Simulation summary

When a surface O atom (bonded to H and 2 Zn; donating an H bond to O; 0.1 Å above the adsorbate-free surface's top heavy atom) beside the adsorbed product of the step O-Ga(NMe2)2* + H2O → O-Ga(NMe2)(OH)* + HNMe2 (earlier: Ga(NMe2)3 monomer binds at O-H and loses NMe2 as HNMe2) on hydroxylated (0001) slab of wurtzite ZnO (bridging OH: 5.6 nm⁻²) (θ = 0.92 nm⁻²) is calculated with r²SCAN ΔSCF on r²SCAN+rVV10 geometries (remark: its lab check passed, but had no case like this; the slab has an unscreened polarization field; the product may have lower forms), the core-hole screening contribution to the O 1s BE shift relative to the substrate signal is 0.78 eV.